Ta4Zr3HfN4 (I4mm)
functional: r2SCAN+SOC
density of states within about 0.4 eV of the Fermi energy: 0.419 states/eV per atom

CdZnFe2Ti8 (I4/mmm)
functional: TASK
density of states within about 0.4 eV of the Fermi energy: 0.612 states/eV per atom